DFT results

At the B2GP-PLYP-D3(BJ)//ωB97X-D3(BJ) level, the gas-phase ion-pair formation e⁻ + CoF(CO) → Co(CO)⁺ + F⁻ + e⁻ (remark: not checked against measurements) shows a minimum energy thermochemically required for the reaction at 0 K of 9.10 eV.
According to PBE0-D3(BJ)//ωB97X-D3(BJ), the gas-phase ion-pair formation e⁻ + BCl2(SMe) → BCl2⁺ + SMe⁻ + e⁻ (remark: not checked against measurements) has a minimum energy thermochemically required for the reaction at 0 K of 10.10 eV.
According to r2SCAN-D4//ωB97X-D3(BJ), the gas-phase dissociative electron attachment e⁻ + AlCpCl → AlCp + Cl⁻ (remark: not checked against measurements) has a minimum energy thermochemically required for the reaction at 0 K of -0.50 eV.
At the CCSD(T)//ωB97X-D3(BJ) level, the gas-phase dissociative electron attachment e⁻ + MoOCl(OEt) → MoO(OEt)⁻ + Cl (remark: not checked against measurements; some of this molecule's thresholds have a large triples correction) shows a minimum energy thermochemically required for the reaction at 0 K of 3.27 eV.
At the ωB97M-V//ωB97X-D3(BJ) level, the gas-phase dissociative ionization e⁻ + Hf(EtCp)(NMe2) → Hf(EtCp) + NMe2⁺ + 2 e⁻ (remark: not checked against measurements; spin-contaminated; a ground state's spin is unsure; the ion is taken intact, though it has a lower isomer) shows a minimum energy thermochemically required for the reaction at 0 K of 12.69 eV.
According to r2SCAN-D4//ωB97X-D3(BJ), the gas-phase ion-pair dissociation e⁻ + CH₂ClBr → CH₂Cl⁺ + Br⁻ + e⁻ (remark: not checked against measurements) has a minimum energy thermochemically required for the reaction at 0 K of 8.19 eV.
At the ωB97M-V//ωB97X-D3(BJ) level, the gas-phase dissociative electron attachment e⁻ + AgCl(CNMe) → Ag(CNMe) + Cl⁻ (CNMe: methyl isocyanide) (remark: not checked against measurements) shows a minimum energy thermochemically required for the reaction at 0 K of 1.03 eV.
According to PBE0-D3(BJ)//ωB97X-D3(BJ), the gas-phase dissociative electron attachment e⁻ + AlCl(OiPr) → AlCl⁻ + OiPr (remark: not checked against measurements) has a minimum energy thermochemically required for the reaction at 0 K of 2.57 eV.
At the ωB97M-V//ωB97X-D3(BJ) level, the gas-phase dissociative electron attachment e⁻ + Ru(CO)3(py) → Ru(CO)2(py)⁻ + CO (py: pyridine) (remark: not checked against measurements) shows a minimum energy thermochemically required for the reaction at 0 K of 0.59 eV.
According to B2GP-PLYP-D3(BJ)//ωB97X-D3(BJ), the gas-phase dissociative electron attachment e⁻ + Ir(MeCp)(C4H6) → Ir(C4H6) + MeCp⁻ (ligand: butadiene) (remark: not checked against measurements) has a minimum energy thermochemically required for the reaction at 0 K of 4.09 eV.
At the ωB97M-V//ωB97X-D3(BJ) level, the Cl-loss channel forming SiFBrI⁻ in DEA to gaseous SiFClBrI (remark: not checked against measurements) shows a minimum energy thermochemically required for the reaction at 0 K of 1.51 eV.
At the r2SCAN-D4//ωB97X-D3(BJ) level, e + RhClBr₂ → Br + RhClBr+ + 2e (dissociative ionization, gas phase) (remark: not checked against measurements; a ground state's spin is unsure) shows a minimum energy thermochemically required for the reaction at 0 K of 11.57 eV.
At the B2GP-PLYP-D3(BJ)//ωB97X-D3(BJ) level, the gas-phase ion-pair dissociation e⁻ + HfF(NH₂) → Hf(NH₂)⁺ + F⁻ + e⁻ (remark: not checked against measurements; the spin-orbit correction may lower a closed shell slightly too much) shows a minimum energy thermochemically required for the reaction at 0 K of 9.80 eV.
At the ωB97M-V//ωB97X-D3(BJ) level, dissociative electron capture by TiO to give Ti + O⁻ in the gas phase (remark: not checked against measurements; unsure, as CCSD(T) disagrees; a ground state's spin is unsure) shows a minimum energy thermochemically required for the reaction at 0 K of 5.03 eV.
According to ωB97M-V//ωB97X-D3(BJ), the gas-phase dissociative electron attachment e⁻ + RuCpH(CO)2 → RuH(CO)2⁻ + Cp (remark: not checked against measurements) has a minimum energy thermochemically required for the reaction at 0 K of 2.99 eV.
At the B2GP-PLYP-D3(BJ)//ωB97X-D3(BJ) level, the gas-phase electron-impact dissociative ionization MoF₄Cl + e⁻ → F⁺ + MoF₃Cl + 2e⁻ (remark: not checked against measurements) shows a minimum energy thermochemically required for the reaction at 0 K of 21.26 eV.
According to ωB97M-V//ωB97X-D3(BJ), the gas-phase dissociative electron attachment e⁻ + TaCl(NMe2) → Ta(NMe2) + Cl⁻ (remark: not checked against measurements; a ground state's spin is unsure; spin-contaminated) has a minimum energy thermochemically required for the reaction at 0 K of 1.47 eV.
At the ωB97M-V//ωB97X-D3(BJ) level, the gas-phase dissociative ionization e⁻ + WCl2Br3 → WCl2Br2 + Br⁺ + 2 e⁻ (remark: not checked against measurements; far from the other functionals) shows a minimum energy thermochemically required for the reaction at 0 K of 13.57 eV.
At the ωB97M-V//ωB97X-D3(BJ) level, the gas-phase dissociative ionization e⁻ + GeCl2(OMe) → GeCl2 + OCH3⁺ (rearranged) + 2 e⁻ (remark: not checked against measurements) shows a minimum energy thermochemically required for the reaction at 0 K of 8.76 eV.
At the PBE0-D3(BJ)//ωB97X-D3(BJ) level, the gas-phase ion-pair formation e⁻ + Mo(NtBu)H → MoH⁻ + NtBu⁺ (rearranged) + e⁻ (remark: not checked against measurements; a ground state's spin is unsure) shows a minimum energy thermochemically required for the reaction at 0 K of 9.45 eV.
At the B2GP-PLYP-D3(BJ)//ωB97X-D3(BJ) level, the gas-phase ion-pair dissociation e⁻ + SiCl(OH)₂ → Si(OH)₂⁺ + Cl⁻ + e⁻ (remark: not checked against measurements) shows a minimum energy thermochemically required for the reaction at 0 K of 8.19 eV.
According to CCSD(T)//ωB97X-D3(BJ), the gas-phase ion-pair formation e⁻ + Ni(CO)(N2) → Ni(N2)⁻ (as loosely held pieces) + CO⁺ + e⁻ (remark: not checked against measurements; some of this molecule's thresholds have a large triples correction) has a minimum energy thermochemically required for the reaction at 0 K of 15.96 eV.
At the CCSD(T)//ωB97X-D3(BJ) level, the gas-phase dissociative ionization e⁻ + TaCl3(NH2) → TaCl3 + NH2⁺ + 2 e⁻ (remark: not checked against measurements; a ground state's spin is unsure) shows a minimum energy thermochemically required for the reaction at 0 K of 15.13 eV.
According to B2GP-PLYP-D3(BJ)//ωB97X-D3(BJ), the gas-phase dissociative ionization e⁻ + LuMe2 → LuMe + CH3⁺ + 2 e⁻ (remark: not checked against measurements) has a minimum energy thermochemically required for the reaction at 0 K of 11.77 eV.
At the PBE0-D3(BJ)//ωB97X-D3(BJ) level, the gas-phase dissociative ionization e⁻ + SnCl2(NMe2)2 → SnCl(NMe2)2 + Cl⁺ + 2 e⁻ (remark: not checked against measurements) shows a minimum energy thermochemically required for the reaction at 0 K of 16.52 eV.
At the PBE0-D3(BJ)//ωB97X-D3(BJ) level, the gas-phase dissociative electron attachment e⁻ + Pd(allyl)H → PdH⁻ + allyl (remark: not checked against measurements) shows a minimum energy thermochemically required for the reaction at 0 K of 0.91 eV.
According to ωB97M-V//ωB97X-D3(BJ), the F-loss channel forming CoH₂⁻ in DEA to gaseous CoH₂F (remark: not checked against measurements; unsure, as CCSD(T) disagrees; a ground state's spin is unsure; a species has a lower, rearranged form) has a minimum energy thermochemically required for the reaction at 0 K of 1.80 eV.
At the CCSD(T)//ωB97X-D3(BJ) level, the Cl-loss channel forming SiH₂F⁻ in DEA to gaseous SiH₂FCl (remark: not checked against measurements) shows a minimum energy thermochemically required for the reaction at 0 K of 3.43 eV.
According to B2GP-PLYP-D3(BJ)//ωB97X-D3(BJ), electron-impact ion-pair formation from gas-phase CF₃OCHF₂ producing CHF₂O⁻ and CF₃⁺ (parent molecule: difluoromethyl trifluoromethyl ether) (remark: not checked against measurements) has a minimum energy thermochemically required for the reaction at 0 K of 9.67 eV.
According to ωB97M-V//ωB97X-D3(BJ), the gas-phase ion-pair formation e⁻ + PtOF → PtF⁺ + O⁻ + e⁻ (remark: not checked against measurements; unsure, as CCSD(T) disagrees; a ground state's spin is unsure) has a minimum energy thermochemically required for the reaction at 0 K of 12.49 eV.
According to ωB97M-V//ωB97X-D3(BJ), the In⁺ + CF₃⁻ ion-pair channel in electron collisions with gas-phase In(CF₃) (remark: not checked against measurements) has a minimum energy thermochemically required for the reaction at 0 K of 6.43 eV.
According to PBE0-D3(BJ)//ωB97X-D3(BJ), the gas-phase DEA pathway of AlCl₂(NSi₂H₆) with AlCl₂⁻ as the ionic fragment and NSi₂H₆ as the neutral fragment (remark: not checked against measurements) has a minimum energy thermochemically required for the reaction at 0 K of 2.35 eV.